Simulation summary

formula & space group & system & theory & result & experimental value \\
\hline
In$_3$Na$_2$Ge & Cm & - & r²SCAN & bulk elastic modulus 34 GPa & - \\
Pd$_3$BaSb & Imma & - & r²SCAN & volume per atom 24.1 Å³ per atom & - \\
Pd$_5$Te$_6$ & C2/m & (131) slab & r²SCAN & WF 4.81 eV & - \\
Al$_2$ZnZr & P4/mmm & - & anisotropic Eliashberg theory in r2SCAN & superconducting transition temperature from anisotropic Eliashberg theory in r2SCAN, including any correction for spin-orbit coupling 0.0 K & - \\
zirconium nickel tin half-Heusler & - & - & r²SCAN & modulus of elasticity in shear 81 GPa; elastic modulus (E) 202 GPa & shear modulus = 85 GPa (half-Heusler, isotropic polycrystal, printed as c44, RUS), Young's modulus = 214 GPa (half-Heusler, polycrystal, PECS sintered, RUS) \\
ilmenite-type zinc metatitanate & - & carriers: electrons & HSE & minimum eigenvalue of the electron effective mass tensor at the HSE06 level 2.57 mₑ; largest principal electron effective mass (HSE06) 6.13 mₑ; assured electron density-of-states effective mass (HSE06) 9.81 mₑ; n-type Fermi surface complexity factor N$_v$*K* from HSE06 7.9; assured n-type complexity factor calculated with the HSE06 hybrid functional 7.6; minimum same-k energy spacing from the lowest conduction band to the next near the conduction band minimum in HSE06 0.09 eV & - \\
CuLa$_3$O$_6$ & P2/m & - & r2SCAN+U & volume per atom 14.9 Å³ per atom & - \\
WOI$_2$Br & C2/m & - & HSE & ΔH$_f$ -0.80 eV per atom & - \\
AgSbS$_2$ (silver antimony sulfide) & Pnma & - & HSE06+D3 & net spin moment 0.00 Bohr magnetons per atom & - \\
Cu$_3$PSe$_2$S$_2$ & Pmn2$_1$ & temperature: 300, mass of: Se, mass: 127.6 & Boltzmann equation in r2SCAN, with Se's mass set to 127.6 & orientation-averaged phonon thermal conductivity at 300 K from the Boltzmann transport equation using r²SCAN and a modified mass for one element 2.64 W m-1 K-1; phonon thermal conductivity κ$_{ph}$ in the highest-κ direction at 300 K, from the Boltzmann equation with r2SCAN and a modified mass for one element 2.99 W m-1 K-1; lowest directional κ$_L$ at 300 K (r2SCAN, phonon BTE, mass of one element altered) 2.26 W m-1 K-1; κ$_{lat}$ anisotropy ratio (max/min) at 300 K from the r2SCAN phonon BTE with mass substitution on a single element 1.32; κ$_{lat}$ (avg., isotopically pure, 300 K, r2SCAN-BTE, mass of one element modified) 2.66 W m-1 K-1; mean relative phonon linewidth at 300 K (BTE, r2SCAN, one element's mass changed) 3.34 % & - \\
FeCd$_6$O$_8$ & I4/mmm & - & r²SCAN & modulus of elasticity in shear 47 GPa; elastic modulus (E) 127 GPa & - \\
YCuIn2 & Cmcm & - & r2SCAN+rVV10, with independent particles & k (film, λ = 193 nm) 2.24; thin-film refractive index (n) at λ = 193 nm 1.04; film thickness required to reach an optical density of 3 at 193 nm 50 nm & - \\